Simulation summary

amorphous Al2O3 with 7.2×10¹⁴ OH/cm², reaction [C6H13S]* + MoO2Cl2 → Cl* + [C6H13S]MoO2Cl at a full inhibitor layer of hexanethiol (bound by HexSH + OH* → C6H13S* + H2O; 4.5 per nm²), 1.11 nm² cell by r2SCAN+rVV10 (remark: not checked against measurements; one patch of a glass that a learned potential made; the separated products may be too high; the slab has a lower form) => reaction energy (from the separated reactants to the separated products) 0.17 eV
polar orthorhombic (Pca21) ZrO2 with La on 6.25% of the cation sites and compensating vacancies on 1.56% of the O sites, (001) film at +3% biaxial strain, one quasi-random Zr30La2O63 cell, single domain, axis 1 the long one and 3 along the polarization as counted from fluorite by r2SCAN+rVV10 (remark: not checked against measurements) => piezoelectric constant e33 -2.58 C/m², piezoelectric constant e31 -4.09 C/m², piezoelectric constant e32 -2.62 C/m², piezoelectric constant e15 -0.82 C/m², piezoelectric constant e24 0.28 C/m²
IrAl [Pm-3m], free-standing 1.06 nm thick (110) film, 5 atomic layers, with 7.9 H atoms/nm² adsorbed in an ordered layer on the top face, 300 K, current along [1-10] by PBEsol on rescaled r2SCAN geometries (remark: not checked against measurements) => ballistic conductance per width (Fermi level shifted by -0.2 eV) 7.06 G₀/nm, ballistic conductance per width (Fermi level shifted by -0.1 eV) 6.36 G₀/nm, ballistic conductance per width (Fermi level shifted by +0.1 eV) 5.45 G₀/nm, ballistic conductance per width (Fermi level shifted by +0.2 eV) 5.26 G₀/nm
otherwise H-covered Si(001)-2×1, with one Ga atom just under the site, reaction Ge2H6(g) → GeH3* + GeH3* (dissociative adsorption) at the two atoms of one dimer (bare Si and bare Si), 2.36 nm² cell by r2SCAN+rVV10 (remark: this method missed its lab check on barriers; other bonds change too; the product isn't quite the equation's) => reverse barrier 0.85 eV
the Σ77 (645)[11-2] symmetric tilt grain boundary in fcc Ir by DFT (r2SCAN) => shortest Ir-Ir distance 2.50 Å
low-density a-InGaZnO4 (ρ = 5.24 g/cm³), O atom (bonded to 2 Ga and 1 Zn; 3.38 Å from the defect) at interstitial H (charge -1; as H on metal; nearest metals In at 1.9 Å, In at 2.1 Å, Ga at 3.1 Å, Ga at 3.1 Å and Zn at 3.4 Å) by DFT (r2SCAN) (remark: not checked against measurements; a learned potential made the glass; usually not the lowest form at this charge; without the cell's charged background, about 0.2 eV higher per unit of positive charge; with the core hole its sign may differ) => initial-state O 1s binding-energy shift (relative to its element's mean in the defect-free film) 0.43 eV, initial-state O 1s binding-energy shift (relative to the same atom without the defect) 0.10 eV
W substituting for Al at the Σ3 (112)[1-10] symmetric tilt grain boundary in CsCl-type NiAl, 1.24 solute atoms per nm² by RPBE (remark: not checked against measurements) => segregation energy from the same sort of site in bulk NiAl (negative if bound) (most stable site) -0.11 eV
Si [Fd-3m], ordered alloy with C on 1 of 8 Si sites, neutral Si7C cell of symmetry P-43m by RPBE => mean lattice constant a (of the host's cell) 5.222 Å
ZnO:Sb (P63mc, [Sb] = 2.6×10²¹ cm⁻³, 6.25% of Zn sites), periodic array of neutral dopants, at the undoped r2SCAN lattice, site symmetry 1, no spin-orbit coupling by DFT (r2SCAN) (remark: the same calculation in HSE06 missed its lab check; another form is close in energy, and other methods may prefer it) => optical effective mass along c (undoped host with as many electrons in rigid bands) 0.570 m_e, optical effective mass perpendicular to c (undoped host with as many electrons in rigid bands) 0.592 m_e
In-Ga-Zn oxide (amorphous, 1:1:4 metal atomic ratio), H atom (neighbours Zn at 1.65 Å (which has 3 O), Zn at 1.76 Å (3 O); nearest O at 2.75 and 2.88 Å) at an O vacancy holding two H (charge 0; as two H on metals; the missing O was bonded to 4 Zn; nearest metals Zn at 1.9 Å, Zn at 2.0 Å, Zn at 2.1 Å, Zn at 2.1 Å and Zn at 3.7 Å) by DFT (r2SCAN) (remark: such values missed their lab check, which had only other elements; a learned potential made the glass; includes a lasting rearrangement of the glass) => quadrupole coupling C_Q of ²H 0.070 MHz, field-gradient asymmetry η 0.18
adsorbed AsH3 on an unsupported MoS2 monolayer, coverage 0.72 per nm², intact by HSE06-D3//r2SCAN+rVV10 (remark: not checked against measurements) => adsorption energy (negative if bound) -0.33 eV
gas-phase reaction RhF6 → RhF5 + F by ωB97M(2)//PBE0-D3(BJ) (remark: not checked against measurements) => reaction enthalpy at 298 K 195.1 kJ/mol
4H-silicon carbide, Mo in an interstitial position (Mo(i)), 4H polytype, neutral by hybrid DFT (HSE06) (remark: from a small supercell, whose images affect the defect strongly) => distance from Mo to Si (the 3 nearest Si) 2.18 Å, stretching force constant between Mo and Si (the 3 nearest Si) 18.4 eV/Å², distance from Mo to C (the 3 nearest C) 2.19 Å, stretching force constant between Mo and C (the 3 nearest C) 15.0 eV/Å², distance from Mo to C (the 4th to 6th nearest C) 2.30 Å, stretching force constant between Mo and C (the 4th to 6th nearest C) 7.6 eV/Å²
wurtzite Al0.75Sc0.25N:O with 6.25% anion-site substitution and 2.08% of cation sites vacant for charge compensation, (0001) film at -2% biaxial strain, one quasi-random Al35Sc12N45O3 cell by DFT-PBEsol (remark: not checked against measurements) => lattice constant a 3.163 Å, lattice constant c 5.092 Å
pre-fluorinated monoclinic ZrO2(-111) (rearranged, F-bearing) that has lost 4.5 O/nm² and gained 2 F in place of each lost atom, 1.33 nm² cell by HSE06//r2SCAN+rVV10 (remark: a rebuilt layer, which a real surface needn't reach) => shift of the vacuum level from the unmodified surface (against the potential deep in the slab) -0.66 eV
In-Ga-Zn oxide (amorphous, 3:1:2 metal atomic ratio), O atom (bonded to 3 In; to 4 In without the defect; 3.44 Å from the defect) at interstitial H (charge -1; as a hydroxyl; nearest metals Zn at 2.5 Å, Ga at 2.6 Å, Zn at 2.6 Å, Zn at 2.6 Å and In at 2.7 Å) by DFT (r2SCAN) (remark: such values missed their lab check; a learned potential made the glass; it may ionize in a larger cell; metals trap two of the electrons, and in HSE06 such forms are almost never as stable as charge +1; includes a lasting rearrangement of the glass; the sign means little, as η is near 1) => quadrupole coupling C_Q of ¹⁷O 3.33 MHz, field-gradient asymmetry η 0.97